{"compound": "p(2×2)-reconstructed Si(100) slab (initially adsorbate-free, tilted dimers) with HF added at an areal density of 3.4 nm⁻²", "system": "recoil ejection of F from the surface, kick along the outward normal to the F atom, which has 1 F-Si bond to the surface and is outermost, 1.18 nm² cell at 0 K", "method": "PBEsol on r2SCAN geometries", "remark": "the same calculation in r2SCAN missed its lab check on differences between elements' cohesive energies", "rigid dissociation energy for loss of neutral F (no atoms relaxed) [eV]": 6.17}